Calculated properties

1. SiO2(101) (α-cristobalite, 4.9 single silanols/nm²), band of the Si-O stretch of OH bonded to Si (mixed with the bend of OH bonded to Si; motion of the slab's own bonds; the lower in wavenumber of 2 such; one mode per cell) at the reacting site before the step O-MoCl4* + N2H4 → O-MoCl3(NHNH2)* + HCl (earlier: MoCl5 binds at O-H and loses Cl as HCl), 1.6 nm² per periodic cell: r²SCAN+rVV10 average length of the stretching bonds 1.624 Å, Cartesian IFC between the bonded atoms in the bond direction 27.0 eV/Å², assigned motion's contribution to the vibrational band 44 %